{"compound": "HgAl2Po4", "space_group": "I-4", "method": "r²SCAN with spin–orbit coupling", "Eg (r2SCAN+SOC) [eV]": 0.00}